Crystal, Case, Method, Remark, Result
transition state of the gas-phase addition Mo((CH3)3CN)2(N(CH3)2)2 + H2 → MoH((CH3)3CNH)((CH3)3CN)(N(CH3)2)2, singlet-state reaction, ωB97X-D3(BJ), -, abs(ν_imag) 1578 cm^-1; r_Mo–H (extra reactant–reactant bond) 2.01 Å; Mayer bond index of the additional Mo–H bond joining the two reactants 0.24; sum of Hirshfeld charges on the atoms of the first reactant 0.10 e
gas-phase negative ion formation via e⁻ + GaH₂Br → GaHBr + H⁻, -, r²SCAN-D4//ωB97X-D3(BJ), not checked against measurements, 0 K thermochemical threshold energy 2.49 eV
TiO₂ anatase, "(100) film coherently strained by +2% in plane, Imma space group", r²SCAN+rVV10, not checked against measurements, mean distance between titanium and its coordinating neighbours 1.954 Å; min. Ti bond length 1.913 Å; Ti effective coordination number 5.9; maximum displacement of titanium atoms from their ideal sites 0.04 Å; maximum displacement of oxygen atoms from their ideal sites 0.03 Å
reaction Mo(CH2CHCH2)Cp(CO)* → Mo(CH2CHCH2)(Cp)* + CO* on Mo(321), -, rev-vdW-DF2, "the barrier may be too low, as DFT didn't follow the whole path", Mo-C bond length in the transition state (breaking bond) 3.17 Å; magnitude of the TS imaginary frequency with the slab atoms held fixed 67 cm^-1; net adsorbate charge at the transition state from Bader analysis -2.80 e; E_ZPE(TS) − E_ZPE(IS) -0.02 eV